DFT results

According to DFT-LDA, monoclinic Sn<sub>2</sub>Pt<sub>2</sub>S<sub>6</sub>TeSe (space group Cm, #8) (remark: doubtful: it includes the strain energy of another functional's geometry) has an E<sub>mix</sub> (ref. SnPtS<sub>3</sub>Se and SnPtS<sub>3</sub>Te, both P3m1) of -0.676 meV per atom.